## cubic Cr<sub>4</sub>FeNaS<sub>8</sub> (space group F-43m, #216)
DFT (r2SCAN) results
bulk modulus: 79 GPa